Calculated properties

We ran a calculation of the electrons' pair interaction (RPA screening on LDA's bands, with Morel-Anderson retardation) on Y2Pd7Al12 in P-6 and found that its effective Coulomb repulsion μ* at a phonon energy scale of 25 meV is 0.07.
We ran a calculation of the electrons' pair interaction (RPA screening on LDA's bands, with Morel-Anderson retardation) on Y$_8$C$_3$N in R$\bar{3}$m and found that its effective Coulomb repulsion μ* at a phonon energy scale of 25 meV is 0.22.
When cubic vanadium carbide is calculated with a calculation of the electrons' pair interaction (RPA screening on LDA's bands, with Morel-Anderson retardation), the effective Coulomb repulsion μ* at a phonon energy scale of 25 meV is 0.11.